DFT results

r²SCAN gives the point defect Fe_Cu in cubic Pt7Cu (space group Fm-3m) (on 1 of 4 sublattice sites) (remark: doubtful) an energy of substitution of -0.71 eV.

MACE-MPA-0 (machine-learned potential) gives the point defect Mn_Cu (5-fold site) in orthorhombic Sr2AgCu3P4 (space group C222) (on 1 of 9 sublattice sites) an energy of substitution of -0.82 eV.

rVV10 predicts that Ge substituting for In in Cu2InBi2Se2O4 (space group I4/mmm) (1 in 4) has an energy of substitution of 0.94 eV.

GGA-PBEsol gives the point defect In_Al (next to 1 C and 3 N) in rhombohedral Al6C3N2 (space group R-3m) (on 1 of 18 sublattice sites) an energy of substitution of 2.25 eV.

PET-OMat-S (machine-learned potential) gives the point defect Sr_Zr in K2NiF4-type Ba2ZrO4 (on 1 of 5 sublattice sites) an energy of substitution of 7.65 eV.

vdW-DF-cx gives Cd substituting for Ag (site 1 of 3) in Ag2Cu (space group P-3m1) (1 in 24) (remark: doubtful: it includes the strain energy of another functional's geometry) an energy of substitution of -0.24 eV.

r²SCAN predicts that the point defect Se_Cl in trigonal SrH12O6Cl2 (space group P321) (on 1 of 4 sublattice sites) has an energy of substitution of 3.08 eV.

PET-OMAD-S (machine-learned potential) gives the point defect Li_Ag in orthorhombic silver selenate (space group Fddd) (on 1 of 8 sublattice sites) an energy of substitution of -3.37 eV.

PET-OMat-S (machine-learned potential) gives the point defect Fe_Ir in cubic Ca4Ir (space group Pm-3m) (on 1 of 8 sublattice sites) an energy of substitution of 2.20 eV.

HSE predicts that the point defect Ge_Si (site 3 of 3) in 5H-CaAlSi (on 1 of 20 sublattice sites) has an energy of substitution of -0.25 eV.

DFT-LDA gives the point defect Sc_In in chalcopyrite silver indium telluride (on 1 of 8 sublattice sites) (remark: doubtful: it includes the strain energy of another functional's geometry) an energy of substitution of -1.39 eV.

r2SCAN+D3(BJ) predicts that the point defect Ti_Ga in β-gallium selenide (space group P63/mmc) (on 1 of 16 sublattice sites) has an energy of substitution of 0.58 eV.

r²SCAN gives the point defect Sb_As in orthorhombic In3P2As (space group Pmm2) (on 1 of 4 sublattice sites) an energy of substitution of 0.57 eV.

r2SCAN+rVV10 gives the point defect K_Ta in trigonal tantalum disilicide (space group P3212) (on 1 of 9 sublattice sites) an energy of substitution of 6.93 eV.

rev-vdW-DF2 gives Rb substituting for Cs (18-fold site) in Cs2PdBi2 (space group C2/c) (1 in 12) (remark: doubtful: it includes the strain energy of another functional's geometry) an energy of substitution of 0.21 eV.

r2SCAN+D3(BJ) gives the point defect As_Te (site 1 of 4) in trigonal HfTiSe2Te2 (space group P3m1) (on 1 of 12 sublattice sites) an energy of substitution of 0.67 eV.

PET-OMat-S (machine-learned potential) gives the point defect Ti_Mn (14-fold site) in tetragonal Mn3Au4 (space group I4/mmm) (on 1 of 15 sublattice sites) (remark: not the ground state) an energy of substitution of -0.99 eV.

PET-OMat-S (machine-learned potential) gives the point defect Fe_Co in hexagonal PdCoGe (space group P-62m) (on 1 of 9 sublattice sites) (remark: not the ground state) an energy of substitution of -0.13 eV.

r2SCAN+rVV10 gives the point defect Co_Pt (next to 4 Pt and 8 W) in orthorhombic WPt (space group Amm2) (on 1 of 18 sublattice sites) an energy of substitution of 1.10 eV.

r²SCAN predicts that the point defect Se_Nb in orthorhombic potassium niobate (on 1 of 6 sublattice sites) has an energy of substitution of 9.56 eV.

HSE gives Se substituting for P (next to 2 Ga and 2 In) in In3Ga5P2Sb6 (space group Pmm2) (1 in 4) (remark: doubtful: it includes the strain energy of another functional's geometry) an energy of substitution of -0.06 eV.

GGA-PBEsol predicts that Pb substituting for Ag in Ba5Ag2Sn (space group Fmmm) (1 in 8) has an energy of substitution of -0.84 eV.

r2SCAN+D3(BJ)-ATM predicts that the point defect Cd_In (next to 4 As) in rhombohedral In3Ga4P3As4 (space group R3m) (on 1 of 9 sublattice sites) has an energy of substitution of 0.79 eV.

r2SCAN+D3(BJ)-ATM predicts that the point defect Se_Sb (site 1 of 4) in monoclinic In3AlAs2Sb2 (space group Cm) (on 1 of 8 sublattice sites) (remark: doubtful: it includes the strain energy of another functional's geometry) has an energy of substitution of -0.35 eV.

DFT-LDA predicts that the point defect Ga_Cd in orthorhombic CsMg2Cd2As3 (space group Pmmm) (on 1 of 8 sublattice sites) (remark: doubtful: it includes the strain energy of another functional's geometry) has an energy of substitution of 0.28 eV.

PET-OMat-S (machine-learned potential) gives the point defect Ni_Co in orthorhombic cobalt diselenide (space group Pnnm) (on 1 of 8 sublattice sites) an energy of substitution of 0.21 eV.

GAM gives the point defect Y_Sc in cubic Sc2IrAl (space group Fm-3m) (on 1 of 16 sublattice sites) (remark: doubtful: it includes the strain energy of another functional's geometry) an energy of substitution of 0.64 eV.

r²SCAN gives P substituting for C (next to 3 Ti and 3 W) in Zr2WTi2C5 (space group R3m) (1 in 20) an energy of substitution of 0.06 eV.

r²SCAN predicts that the point defect Sn_Al in orthorhombic Ga3AlN4 (space group Fmm2) (on 1 of 4 sublattice sites) has an energy of substitution of 5.37 eV.

BLYP predicts that Bi substituting for Mo in MoAl5 (space group R-3c) (1 in 8) (remark: doubtful: it includes the strain energy of another functional's geometry) has an energy of substitution of 5.14 eV.

PET-MAD-S 1.6 (machine-learned potential) predicts that the point defect Ga_Zn in trigonal BaLaZn2Si2 (space group P-3m1) (on 1 of 8 sublattice sites) has an energy of substitution of -0.20 eV.

r²SCAN gives the point defect Si_As in rhombohedral Sc8CAs3S3 (space group R-3m) (on 1 of 6 sublattice sites) an energy of substitution of 1.83 eV.